{"compound": "melt-quenched amorphous Ge–Te–Se (20 at.% Ge, 38 at.% Te and 42 at.% Se)", "method": "r²SCAN+rVV10", "remark": "a learned potential made the glass", "harmonic heat capacity at 500 K [kJ/(kg K)]": 0.255, "harmonic heat capacity at 600 K [kJ/(kg K)]": 0.256}
{"compound": "amorphous Sn71Hf29 oxide", "method": "r²SCAN+rVV10", "remark": "a learned potential made the glass", "harmonic heat capacity at 100 K [kJ/(kg K)]": 0.140, "harmonic heat capacity at 150 K [kJ/(kg K)]": 0.209, "harmonic heat capacity at 200 K [kJ/(kg K)]": 0.264, "harmonic heat capacity at 250 K [kJ/(kg K)]": 0.305, "harmonic heat capacity at room temperature [kJ/(kg K)]": 0.335, "harmonic heat capacity at 400 K [kJ/(kg K)]": 0.374}
{"compound": "melt-quenched amorphous Ge–Se–S (14 at.% Ge, 36 at.% Se and 50 at.% S)", "method": "r²SCAN+rVV10", "remark": "a learned potential made the glass", "harmonic heat capacity at 500 K [kJ/(kg K)]": 0.440, "harmonic heat capacity at 600 K [kJ/(kg K)]": 0.445}
{"compound": "melt-quenched amorphous Ge–S (35 at.% Ge and 65 at.% S)", "method": "r²SCAN+rVV10", "remark": "a learned potential made the glass", "harmonic heat capacity at 500 K [kJ/(kg K)]": 0.514, "harmonic heat capacity at 600 K [kJ/(kg K)]": 0.522}
{"compound": "a-Co–Fe–B (45 at.% Co, 21 at.% Fe and 34 at.% B)", "method": "r2SCAN meta-GGA", "remark": "a learned potential made the glass", "harmonic heat capacity at 500 K [kJ/(kg K)]": 0.549, "harmonic heat capacity at 600 K [kJ/(kg K)]": 0.563}
{"compound": "melt-quenched amorphous Ge–Sb–Te (13 at.% Ge, 8 at.% Sb and 79 at.% Te)", "method": "r²SCAN+rVV10", "remark": "a learned potential made the glass", "harmonic heat capacity at 100 K [kJ/(kg K)]": 0.173, "harmonic heat capacity at 150 K [kJ/(kg K)]": 0.190, "harmonic heat capacity at 200 K [kJ/(kg K)]": 0.197, "harmonic heat capacity at 250 K [kJ/(kg K)]": 0.201, "harmonic heat capacity at room temperature [kJ/(kg K)]": 0.203, "harmonic heat capacity at 400 K [kJ/(kg K)]": 0.205}
{"compound": "melt-quenched amorphous InAlOx (In:Al = 62:38)", "method": "r²SCAN+rVV10", "remark": "a learned potential made the glass", "harmonic heat capacity at 100 K [kJ/(kg K)]": 0.178, "harmonic heat capacity at 150 K [kJ/(kg K)]": 0.267, "harmonic heat capacity at 200 K [kJ/(kg K)]": 0.339, "harmonic heat capacity at 250 K [kJ/(kg K)]": 0.395, "harmonic heat capacity at room temperature [kJ/(kg K)]": 0.436, "harmonic heat capacity at 400 K [kJ/(kg K)]": 0.490}
{"compound": "melt-quenched amorphous Mo–Co–W–B (44 at.% Mo, 10 at.% Co, 6 at.% W and 40 at.% B)", "method": "r2SCAN meta-GGA", "remark": "a learned potential made the glass", "harmonic heat capacity at 100 K [kJ/(kg K)]": 0.149, "harmonic heat capacity at 150 K [kJ/(kg K)]": 0.213, "harmonic heat capacity at 200 K [kJ/(kg K)]": 0.259, "harmonic heat capacity at 250 K [kJ/(kg K)]": 0.291, "harmonic heat capacity at room temperature [kJ/(kg K)]": 0.314, "harmonic heat capacity at 400 K [kJ/(kg K)]": 0.343}
{"compound": "melt-quenched amorphous Al0.39Hf0.37Mg0.24Ox", "method": "r²SCAN+rVV10", "remark": "a learned potential made the glass", "harmonic heat capacity at 500 K [kJ/(kg K)]": 0.518, "harmonic heat capacity at 600 K [kJ/(kg K)]": 0.539}
{"compound": "melt-quenched amorphous Ta0.5La0.3Nb0.11Ti0.09Ox", "method": "r²SCAN+rVV10", "remark": "a learned potential made the glass", "harmonic heat capacity at 500 K [kJ/(kg K)]": 0.387, "harmonic heat capacity at 600 K [kJ/(kg K)]": 0.400}
{"compound": "melt-quenched amorphous Si-Al-O-N (cation ratio Si:Al = 66:34, N/(N+O) = 0.11)", "method": "r²SCAN+rVV10", "remark": "a learned potential made the glass", "harmonic heat capacity at 500 K [kJ/(kg K)]": 0.982, "harmonic heat capacity at 600 K [kJ/(kg K)]": 1.05}
{"compound": "melt-quenched amorphous Si-Zr-Hf-Al-O-N (cation ratio Si:Zr:Hf:Al = 30:27:24:19, N/(N+O) = 0.31)", "method": "r²SCAN+rVV10", "remark": "a learned potential made the glass", "harmonic heat capacity at 100 K [kJ/(kg K)]": 0.153, "harmonic heat capacity at 150 K [kJ/(kg K)]": 0.242, "harmonic heat capacity at 200 K [kJ/(kg K)]": 0.315, "harmonic heat capacity at 250 K [kJ/(kg K)]": 0.374, "harmonic heat capacity at room temperature [kJ/(kg K)]": 0.421, "harmonic heat capacity at 400 K [kJ/(kg K)]": 0.485}
{"compound": "melt-quenched amorphous Ti0.71Ta0.16Zr0.13Ox", "method": "r²SCAN+rVV10", "remark": "a learned potential made the glass", "harmonic heat capacity at 500 K [kJ/(kg K)]": 0.623, "harmonic heat capacity at 600 K [kJ/(kg K)]": 0.647}
{"compound": "amorphous Fe91Ta9", "method": "r2SCAN meta-GGA", "remark": "a learned potential made the glass; some cells are partly ordered", "harmonic heat capacity at 100 K [kJ/(kg K)]": 0.204, "harmonic heat capacity at 150 K [kJ/(kg K)]": 0.274, "harmonic heat capacity at 200 K [kJ/(kg K)]": 0.309, "harmonic heat capacity at 250 K [kJ/(kg K)]": 0.328, "harmonic heat capacity at room temperature [kJ/(kg K)]": 0.339, "harmonic heat capacity at 400 K [kJ/(kg K)]": 0.351}
{"compound": "melt-quenched amorphous W–Si–N (56 at.% W, 5 at.% Si and 39 at.% N)", "method": "r2SCAN meta-GGA", "remark": "a learned potential made the glass", "harmonic heat capacity at 500 K [kJ/(kg K)]": 0.207, "harmonic heat capacity at 600 K [kJ/(kg K)]": 0.213}
{"compound": "amorphous La49Al23Zr16Sc12 oxide", "method": "r²SCAN+rVV10", "remark": "a learned potential made the glass", "harmonic heat capacity at 500 K [kJ/(kg K)]": 0.487, "harmonic heat capacity at 600 K [kJ/(kg K)]": 0.501}
{"compound": "melt-quenched amorphous Si0.53Zn0.18B0.16Al0.13Ox", "method": "r²SCAN+rVV10", "remark": "a learned potential made the glass", "harmonic heat capacity at 100 K [kJ/(kg K)]": 0.270, "harmonic heat capacity at 150 K [kJ/(kg K)]": 0.407, "harmonic heat capacity at 200 K [kJ/(kg K)]": 0.521, "harmonic heat capacity at 250 K [kJ/(kg K)]": 0.617, "harmonic heat capacity at room temperature [kJ/(kg K)]": 0.697, "harmonic heat capacity at 400 K [kJ/(kg K)]": 0.818}
{"compound": "melt-quenched amorphous Si0.75Na0.25Ox", "method": "r²SCAN+rVV10", "remark": "a learned potential made the glass", "harmonic heat capacity at 100 K [kJ/(kg K)]": 0.315, "harmonic heat capacity at 150 K [kJ/(kg K)]": 0.470, "harmonic heat capacity at 200 K [kJ/(kg K)]": 0.595, "harmonic heat capacity at 250 K [kJ/(kg K)]": 0.697, "harmonic heat capacity at room temperature [kJ/(kg K)]": 0.782, "harmonic heat capacity at 400 K [kJ/(kg K)]": 0.910}
{"compound": "melt-quenched amorphous silicon-carbon-nitrogen (32 at.% Si, 37 at.% C and 31 at.% N, 2.604 g/cc)", "method": "r²SCAN+rVV10", "remark": "a learned potential made the glass", "harmonic heat capacity at 500 K [kJ/(kg K)]": 1.04, "harmonic heat capacity at 600 K [kJ/(kg K)]": 1.13}
{"compound": "a-Fe–Co–Zr (54 at.% Fe, 34 at.% Co and 12 at.% Zr)", "method": "r2SCAN meta-GGA", "remark": "a learned potential made the glass; some cells are partly ordered", "harmonic heat capacity at 100 K [kJ/(kg K)]": 0.231, "harmonic heat capacity at 150 K [kJ/(kg K)]": 0.308, "harmonic heat capacity at 200 K [kJ/(kg K)]": 0.346, "harmonic heat capacity at 250 K [kJ/(kg K)]": 0.366, "harmonic heat capacity at room temperature [kJ/(kg K)]": 0.378, "harmonic heat capacity at 400 K [kJ/(kg K)]": 0.391}
{"compound": "amorphous Si50B26Al24 oxide", "method": "r²SCAN+rVV10", "remark": "a learned potential made the glass", "harmonic heat capacity at 500 K [kJ/(kg K)]": 1.03, "harmonic heat capacity at 600 K [kJ/(kg K)]": 1.10}
{"compound": "a-Fe–Hf–B (64 at.% Fe, 9 at.% Hf and 27 at.% B)", "method": "r2SCAN meta-GGA", "remark": "a learned potential made the glass", "harmonic heat capacity at 100 K [kJ/(kg K)]": 0.192, "harmonic heat capacity at 150 K [kJ/(kg K)]": 0.272, "harmonic heat capacity at 200 K [kJ/(kg K)]": 0.323, "harmonic heat capacity at 250 K [kJ/(kg K)]": 0.357, "harmonic heat capacity at room temperature [kJ/(kg K)]": 0.380, "harmonic heat capacity at 400 K [kJ/(kg K)]": 0.407}
{"compound": "melt-quenched amorphous Si-B-O-N (cation ratio Si:B = 95:5, N/(N+O) = 0.05)", "method": "r²SCAN+rVV10", "remark": "a learned potential made the glass; the cells have voids", "harmonic heat capacity at 500 K [kJ/(kg K)]": 0.976, "harmonic heat capacity at 600 K [kJ/(kg K)]": 1.04}
{"compound": "a-W–Si (65 at.% W and 35 at.% Si)", "method": "r2SCAN meta-GGA", "remark": "a learned potential made the glass", "harmonic heat capacity at 100 K [kJ/(kg K)]": 0.109, "harmonic heat capacity at 150 K [kJ/(kg K)]": 0.140, "harmonic heat capacity at 200 K [kJ/(kg K)]": 0.157, "harmonic heat capacity at 250 K [kJ/(kg K)]": 0.168, "harmonic heat capacity at room temperature [kJ/(kg K)]": 0.175, "harmonic heat capacity at 400 K [kJ/(kg K)]": 0.182}